Computed values

Formula, Symmetry, Method, Result
C24H44Cu2O10, P-1, r²SCAN+rVV10, mean net atomic charge of Cu from Bader analysis 1.20 e; mean net atomic charge of H from Bader analysis 0.02 e; mean net atomic charge of C from Bader analysis 0.37 e; mean net atomic charge of O from Bader analysis -1.20 e
PtCa2Sb2, No. 12, r²SCAN+rVV10, mean net atomic charge of Ca from Bader analysis 1.39 e; mean net atomic charge of Pt from Bader analysis -1.37 e; mean net atomic charge of Sb from Bader analysis -0.70 e
Ga2ZnZr2, No. 43, DFT (r2SCAN), mean net atomic charge of Zr from Bader analysis 1.30 e; mean net atomic charge of Zn from Bader analysis -0.62 e; mean net atomic charge of Ga from Bader analysis -0.99 e
rubidium tetraselenotungstate, No. 62, r²SCAN+rVV10, mean net atomic charge of Rb from Bader analysis 0.83 e; mean net atomic charge of W from Bader analysis 1.47 e; mean net atomic charge of Se from Bader analysis -0.78 e
tetragonal molybdenum digermanide, -, DFT (r2SCAN), mean net atomic charge of Mo from Bader analysis 0.37 e; mean net atomic charge of Ge from Bader analysis -0.19 e
Sn3Pd4YLa2, No. 115, DFT (r2SCAN), mean net atomic charge of La from Bader analysis 1.55 e; mean net atomic charge of Y from Bader analysis 1.58 e; mean net atomic charge of Pd from Bader analysis -1.08 e; mean net atomic charge of Sn from Bader analysis -0.13 e
GaSi2HS, No. 160, r²SCAN+rVV10, mean net atomic charge of Ga from Bader analysis 0.91 e; mean net atomic charge of Si from Bader analysis 0.31 e; mean net atomic charge of H from Bader analysis -0.64 e; mean net atomic charge of S from Bader analysis -0.90 e
Sc2Fe2O7, No. 227, r²SCAN+U, mean net atomic charge of Fe from Bader analysis 2.00 e; mean net atomic charge of Sc from Bader analysis 2.15 e; mean net atomic charge of O from Bader analysis -1.19 e